DFT results

Q: What does r2SCAN meta-GGA give for an O atom (neighbours In at 2.09 Å (which has 6 O), In at 2.10 Å (5 O), In at 2.22 Å (5 O); 2.62 Å from the defect) at an O vacancy holding one H (charge -1; as H on metal; the missing O was bonded to 3 In and 1 Zn; nearest metals In at 2.0 Å, In at 2.0 Å, Zn at 2.3 Å, In at 2.7 Å and Zn at 3.2 Å) in amorphous In-Ga-Zn oxide (In:Ga:Zn = 4:2:3) (remark: not checked against measurements; a learned potential made the glass; it may ionize in a larger cell; metals trap two of the electrons, and in HSE06 such forms are almost never as stable as charge +1; without the cell's charged background, about 0.2 eV higher per unit of positive charge; with the core hole its sign may differ)?
A: The O 1s XPS binding energy shift (initial-state approximation) referenced to the mean of all O sites in the defect-free film is -0.88 eV and the O 1s binding energy shift without final-state effects, relative to the same atom in the absence of the defect is -0.50 eV.

Q: What does r2SCAN meta-GGA give for an O atom (bonded to 2 Ga and 2 Zn; 2.03 Å from the defect) at an O vacancy (charge +2; the missing O was bonded to 1 Ga and 3 Zn; nearest metals Zn at 2.1 Å, Ga at 2.3 Å, Zn at 2.5 Å, Zn at 2.7 Å and Zn at 2.9 Å) in amorphous oxide of Ga and Zn in the atomic ratio 1:2 (remark: not checked against measurements; a learned potential made the glass; includes a lasting rearrangement of the glass; without the cell's charged background, about 0.2 eV higher per unit of positive charge; with the core hole its sign may differ)?
A: The O 1s XPS binding energy shift (initial-state approximation) referenced to the mean of all O sites in the defect-free film is 0.74 eV and the O 1s binding energy shift without final-state effects, relative to the same atom in the absence of the defect is 0.67 eV.

Q: What does r2SCAN meta-GGA give for an O atom (bonded to 2 In and 2 Zn; 2.90 Å from the defect) at two interstitial H from a split H2 (charge 0; as one H on metal and a hydroxyl; the metals nearest to either H are Zn at 1.7 Å, Zn at 1.8 Å, Zn at 2.2 Å, In at 2.6 Å and In at 2.8 Å) in a-In–Ga–Zn–O with cation ratio In:Ga:Zn = 2:1:3 (remark: not checked against measurements; a learned potential made the glass; with the core hole its sign may differ)?
A: The O 1s XPS binding energy shift (initial-state approximation) referenced to the mean of all O sites in the defect-free film is -0.33 eV and the O 1s binding energy shift without final-state effects, relative to the same atom in the absence of the defect is -0.03 eV.

Q: What does r2SCAN meta-GGA give for an O atom (bonded to 2 In and 2 Ga; 3.61 Å from the defect) at interstitial H (charge -1; as H on metal; nearest metals In at 1.9 Å, In at 2.0 Å, In at 2.3 Å, Ga at 3.2 Å and In at 3.3 Å) in amorphous In-Ga oxide (In:Ga = 2:1) (remark: not checked against measurements; a learned potential made the glass; usually not the lowest form at this charge; without the cell's charged background, about 0.2 eV higher per unit of positive charge; with the core hole its sign may differ)?
A: The O 1s XPS binding energy shift (initial-state approximation) referenced to the mean of all O sites in the defect-free film is -0.38 eV and the O 1s binding energy shift without final-state effects, relative to the same atom in the absence of the defect is -0.17 eV.

Q: What does r2SCAN meta-GGA give for an O atom (bonded to 2 In and 2 Zn; 3.91 Å from the defect) at interstitial H (charge +1; as a hydroxyl; nearest metals In at 2.6 Å, In at 2.7 Å, In at 3.0 Å, In at 3.1 Å and In at 3.1 Å) in amorphous oxide of In and Zn in the atomic ratio 2:1 (remark: not checked against measurements; a learned potential made the glass; includes a lasting rearrangement of the glass; without the cell's charged background, about 0.2 eV higher per unit of positive charge; with the core hole its sign may differ)?
A: The O 1s XPS binding energy shift (initial-state approximation) referenced to the mean of all O sites in the defect-free film is -0.09 eV and the O 1s binding energy shift without final-state effects, relative to the same atom in the absence of the defect is -0.11 eV.

Task: estimate the r2SCAN meta-GGA result for an O atom (bonded to 1 In, 1 Ga and 1 Zn; 3.77 Å from the defect) at interstitial H (charge -1; as H on metal; nearest metals Ga at 1.6 Å, Zn at 2.3 Å, Zn at 2.4 Å, Ga at 2.7 Å and Zn at 3.1 Å) in amorphous In-Ga-Zn oxide (In:Ga:Zn = 1:3:2) (remark: not checked against measurements; a learned potential made the glass; usually not the lowest form at this charge; without the cell's charged background, about 0.2 eV higher per unit of positive charge; with the core hole its sign may differ).
Answer: O 1s XPS binding energy shift (initial-state approximation) referenced to the mean of all O sites in the defect-free film -0.22 eV and O 1s binding energy shift without final-state effects, relative to the same atom in the absence of the defect -0.14 eV

Q: What does r2SCAN meta-GGA give for an O atom (bonded to 3 Ga; 1.77 Å from the defect) at an O vacancy (charge +2; the missing O was bonded to 3 Ga; nearest metals Ga at 2.4 Å, Ga at 2.8 Å, Ga at 2.9 Å, Ga at 3.2 Å and Ga at 3.3 Å) in a-In–Ga–Zn–O with cation ratio In:Ga:Zn = 1:4:1 (remark: not checked against measurements; a learned potential made the glass; includes a lasting rearrangement of the glass; without the cell's charged background, about 0.2 eV higher per unit of positive charge; with the core hole its sign may differ)?
A: The O 1s XPS binding energy shift (initial-state approximation) referenced to the mean of all O sites in the defect-free film is 0.37 eV and the O 1s binding energy shift without final-state effects, relative to the same atom in the absence of the defect is 0.28 eV.

Task: estimate the r2SCAN meta-GGA result for an O atom (bonded to 3 In; 1.71 Å from the defect) at interstitial H (charge -1; as a hydroxyl; nearest metals Ga at 2.5 Å, In at 2.7 Å, In at 2.9 Å, In at 2.9 Å and In at 2.9 Å) in amorphous In-Ga-Zn oxide (In:Ga:Zn = 10:1:1) (remark: not checked against measurements; a learned potential made the glass; metals trap two of the electrons, and in HSE06 such forms are almost never as stable as charge +1; without the cell's charged background, about 0.2 eV higher per unit of positive charge; with the core hole its sign may differ).
Answer: O 1s XPS binding energy shift (initial-state approximation) referenced to the mean of all O sites in the defect-free film -0.11 eV and O 1s binding energy shift without final-state effects, relative to the same atom in the absence of the defect 0.34 eV

Task: estimate the r2SCAN meta-GGA result for an O atom (bonded to 1 In and 3 Zn; 3.12 Å from the defect) at an O vacancy with one H 3.2 Å away (charge -1; as H on metal; the missing O was bonded to 4 Zn; the metals nearest to the vacant site are Zn at 1.5 Å, Zn at 1.6 Å, Zn at 2.0 Å, Zn at 2.7 Å and Zn at 3.2 Å) in amorphous oxide of In and Zn in the atomic ratio 1:3 (remark: not checked against measurements; a learned potential made the glass; it may ionize in a larger cell; metals trap two of the electrons, and in HSE06 such forms are almost never as stable as charge +1; without the cell's charged background, about 0.2 eV higher per unit of positive charge; with the core hole its sign may differ).
Answer: O 1s XPS binding energy shift (initial-state approximation) referenced to the mean of all O sites in the defect-free film 0.15 eV and O 1s binding energy shift without final-state effects, relative to the same atom in the absence of the defect -0.02 eV

Task: estimate the r2SCAN meta-GGA result for an O atom (bonded to 2 Ga and 1 Zn; 3.66 Å from the defect) at an O vacancy (charge 0; the missing O was bonded to 2 Ga and 1 Zn; nearest metals Zn at 1.3 Å, Ga at 1.6 Å, Ga at 2.8 Å, Ga at 3.2 Å and Ga at 3.5 Å) in amorphous oxide of Ga and Zn in the atomic ratio 2:1 (remark: not checked against measurements; a learned potential made the glass; includes a lasting rearrangement of the glass; with the core hole its sign may differ).
Answer: O 1s XPS binding energy shift (initial-state approximation) referenced to the mean of all O sites in the defect-free film -0.25 eV and O 1s binding energy shift without final-state effects, relative to the same atom in the absence of the defect 0.04 eV

Task: estimate the r2SCAN meta-GGA result for an O atom (bonded to 1 In and 2 Ga; 2.55 Å from the defect) at interstitial H (charge -1; as a hydroxyl; nearest metals Ga at 2.1 Å, Ga at 2.3 Å, In at 2.4 Å, Zn at 2.7 Å and Zn at 3.2 Å) in a-In–Ga–Zn–O with cation ratio In:Ga:Zn = 2:3:1 (remark: not checked against measurements; a learned potential made the glass; the structure isn't a minimum in HSE06; metals trap two of the electrons, and in HSE06 such forms are almost never as stable as charge +1; without the cell's charged background, about 0.2 eV higher per unit of positive charge; with the core hole its sign may differ).
Answer: O 1s XPS binding energy shift (initial-state approximation) referenced to the mean of all O sites in the defect-free film -0.20 eV and O 1s binding energy shift without final-state effects, relative to the same atom in the absence of the defect -0.40 eV

Task: estimate the r2SCAN meta-GGA result for an O atom (bonded to 1 In and 3 Zn; 2.95 Å from the defect) at an O vacancy holding one H (charge -1; as H on metal; the missing O was bonded to 1 In and 2 Zn; nearest metals Zn at 1.7 Å, Zn at 1.9 Å, In at 2.1 Å, Zn at 3.3 Å and Zn at 3.5 Å) in amorphous oxide of In and Zn in the atomic ratio 1:1 (remark: not checked against measurements; a learned potential made the glass; it may ionize in a larger cell; metals trap two of the electrons, and in HSE06 such forms are almost never as stable as charge +1; without the cell's charged background, about 0.2 eV higher per unit of positive charge; with the core hole its sign may differ).
Answer: O 1s XPS binding energy shift (initial-state approximation) referenced to the mean of all O sites in the defect-free film 0.02 eV and O 1s binding energy shift without final-state effects, relative to the same atom in the absence of the defect 0.21 eV

Task: estimate the r2SCAN meta-GGA result for an O atom (bonded to 3 In; to 3 In and 1 Zn without the defect; 3.19 Å from the defect) at interstitial H (charge +1; as a hydroxyl; nearest metals Zn at 2.3 Å, Zn at 2.4 Å, Zn at 2.5 Å, Zn at 2.6 Å and In at 2.8 Å) in a-In–Ga–Zn–O with cation ratio In:Ga:Zn = 1:3:6 (remark: not checked against measurements; a learned potential made the glass; includes a lasting rearrangement of the glass; without the cell's charged background, about 0.2 eV higher per unit of positive charge; with the core hole its sign may differ).
Answer: O 1s XPS binding energy shift (initial-state approximation) referenced to the mean of all O sites in the defect-free film -0.45 eV and O 1s binding energy shift without final-state effects, relative to the same atom in the absence of the defect -0.13 eV

Task: estimate the r2SCAN meta-GGA result for an O atom (neighbours In at 2.06 Å (which has 4 O), In at 2.21 Å (5 O), In at 2.21 Å (6 O), In at 2.37 Å (6 O); 2.76 Å from the defect) at an O vacancy (charge +2; the missing O was bonded to 4 In; nearest metals In at 2.2 Å, In at 2.4 Å, In at 2.5 Å, In at 2.5 Å and In at 3.0 Å) in a-In–Ga–Zn–O with cation ratio In:Ga:Zn = 3:2:1 (remark: not checked against measurements; a learned potential made the glass; without the cell's charged background, about 0.2 eV higher per unit of positive charge; with the core hole its sign may differ).
Answer: O 1s XPS binding energy shift (initial-state approximation) referenced to the mean of all O sites in the defect-free film 0.77 eV and O 1s binding energy shift without final-state effects, relative to the same atom in the absence of the defect 0.69 eV

Q: What does r2SCAN meta-GGA give for an O atom (bonded to 1 In, 1 Ga and 2 Zn; 2.47 Å from the defect) at an O vacancy holding one H (charge +1; as H on metal; the missing O was bonded to 2 Ga and 2 Zn; nearest metals Ga at 1.8 Å, Ga at 1.9 Å, Zn at 2.5 Å, Zn at 2.7 Å and Zn at 3.3 Å) in amorphous In-Ga-Zn oxide (In:Ga:Zn = 1:1:4) (remark: not checked against measurements; a learned potential made the glass; includes a lasting rearrangement of the glass; without the cell's charged background, about 0.2 eV higher per unit of positive charge; with the core hole its sign may differ)?
A: The O 1s XPS binding energy shift (initial-state approximation) referenced to the mean of all O sites in the defect-free film is 0.29 eV and the O 1s binding energy shift without final-state effects, relative to the same atom in the absence of the defect is 0.36 eV.

Q: What does r2SCAN meta-GGA give for an O atom (bonded to 1 In and 2 Ga; 3.73 Å from the defect) at interstitial H (charge -1; as a hydroxyl; nearest metals Ga at 2.3 Å, Ga at 2.7 Å, Ga at 2.7 Å, Ga at 2.7 Å and In at 2.8 Å) in amorphous oxide of In and Ga in the atomic ratio 1:5 (remark: not checked against measurements; a learned potential made the glass; metals trap two of the electrons, and in HSE06 such forms are almost never as stable as charge +1; includes a lasting rearrangement of the glass; without the cell's charged background, about 0.2 eV higher per unit of positive charge; with the core hole its sign may differ)?
A: The O 1s XPS binding energy shift (initial-state approximation) referenced to the mean of all O sites in the defect-free film is -0.27 eV and the O 1s binding energy shift without final-state effects, relative to the same atom in the absence of the defect is 0.01 eV.